Computed values

1. AuMn (No. 221): GGA-PBE density of states N(E) averaged over approximately EF ± 0.4 eV 0.582 states/eV per atom, largest on-site spin moment 3.719 Bohr magnetons [measured: AuMn (distorted CsCl type, P4/mmm): ordered moment 3.5 μB (for Mn)]
2. Mn2CoNiP2 (P21/m), Fe substituting for Mn (site 1 of 2), 12.5% Fe: GGA-PBEsol density of states N(E) averaged over approximately EF ± 0.4 eV 0.611 states/eV per atom, spin polarisation in the vicinity of the Fermi level -43.32 %, M_tot per cell 19.26 Bohr magnetons, largest on-site spin moment 2.397 Bohr magnetons
3. CuO (P63mc), B substituting for Cu (site 3 of 3), 1 in 18: GGA-PBE density of states N(E) averaged over approximately EF ± 0.4 eV 1.004 states/eV per atom, spin polarisation in the vicinity of the Fermi level -11.09 %, M_tot per cell 4.124 Bohr magnetons, largest on-site spin moment 0.297 Bohr magnetons
4. Sc₃InAl₂Sb₆ (No. 99): LDA density of states N(E) averaged over approximately EF ± 0.4 eV 0.438 states/eV per atom
5. ScNbC2 (R-3m), neutral C vacancy, under -0.5% of biaxial strain in the (0001) plane ({111} on the underlying cubic axes), 28-atom cell: r²SCAN density of states N(E) averaged over approximately EF ± 0.4 eV 0.206 states/eV per atom
6. Ti₂CoAl₃ (No. 25): r2SCAN+rVV10 density of states N(E) averaged over approximately EF ± 0.4 eV 0.627 states/eV per atom, spin polarisation in the vicinity of the Fermi level -1.97 %, largest on-site spin moment 1.294 Bohr magnetons
7. Ti₂Pd₃ (No. 63): GGA-PBE density of states N(E) averaged over approximately EF ± 0.4 eV 0.899 states/eV per atom
8. TaNbN₂ (No. 8), neutral Nb vacancy (VNb) (site 1 of 2), 24-atom host supercell: r²SCAN density of states N(E) averaged over approximately EF ± 0.4 eV 0.188 states/eV per atom
9. TaNbN (No. 157), neutral Ta vacancy (VTa), 27-atom host supercell: GGA-PBEsol density of states N(E) averaged over approximately EF ± 0.4 eV 0.389 states/eV per atom
10. Si₆C₅Ge (No. 25), neutral native Ge interstitial (Geᵢ), 48-atom host supercell: r²SCAN density of states N(E) averaged over approximately EF ± 0.4 eV 0.084 states/eV per atom
11. GeGa2Sb2Te7 (P3m1): WC density of states N(E) averaged over approximately EF ± 0.4 eV 0.413 states/eV per atom
12. BaEuO2 (P4/mmm): r²SCAN (remark: doubtful) density of states N(E) averaged over approximately EF ± 0.4 eV 0.404 states/eV per atom, spin polarisation in the vicinity of the Fermi level 82.16 %
13. AlGaAs₂ (No. 123): GGA-PBE density of states N(E) averaged over approximately EF ± 0.4 eV 0.462 states/eV per atom, alloy formation enthalpy from the Fm3̄m parent compounds AlAs and GaAs 5.080 meV per atom
14. orthorhombic iron ditelluride: rev-vdW-DF2 density of states N(E) averaged over approximately EF ± 0.4 eV 0.306 states/eV per atom
15. HfZr₃C₂Si₂ (No. 6): GGA-PBE density of states N(E) averaged over approximately EF ± 0.4 eV 0.296 states/eV per atom
16. Hf₂CSi (No. 31), Al replacing Si (AlSi), substituted fraction x = 1/8: GGA-PBEsol density of states N(E) averaged over approximately EF ± 0.4 eV 0.436 states/eV per atom
17. NbWMo (No. 156), Pb replacing Nb (PbNb), substituted fraction x = 1/9: GGA-PBE density of states N(E) averaged over approximately EF ± 0.4 eV 0.569 states/eV per atom
18. Mo₃ReTe₈ (No. 25), Sb replacing Te (SbTe) (site 4 of 4), doped with 12.5% antimony: r2SCAN+rVV10 density of states N(E) averaged over approximately EF ± 0.4 eV 0.459 states/eV per atom
19. PtPdNi₂SiGe₃ (No. 6): GGA-PBEsol density of states N(E) averaged over approximately EF ± 0.4 eV 0.284 states/eV per atom, alloy formation enthalpy from the Pm parent compounds PtPdNi₂Si₄ and PtPdNi₂Ge₄ 11.42 meV per atom
20. GaAl (No. 166), Sn replacing Ga (SnGa), doped with 25% tin: PBE+SOC (remark: doubtful: the k-mesh, or the interpolation on it, may be too coarse) density of states N(E) averaged over approximately EF ± 0.4 eV 0.406 states/eV per atom
21. LiPtAl₂ (No. 225), neutral Al on the Li site (AlLi), 32-atom host supercell: LDA density of states N(E) averaged over approximately EF ± 0.4 eV 0.213 states/eV per atom
22. TiTaC₂ (No. 25): GGA-PBE (remark: doubtful) density of states N(E) averaged over approximately EF ± 0.4 eV 0.699 states/eV per atom
23. MgY2Ge2 (P4/mbm): GGA-PBEsol density of states N(E) averaged over approximately EF ± 0.4 eV 0.318 states/eV per atom
24. stage-1 LiC₆, Mg replacing Li (MgLi), -3% biaxial strain in the (0001) plane, 1/6 doping: GGA-PBEsol density of states N(E) averaged over approximately EF ± 0.4 eV 0.162 states/eV per atom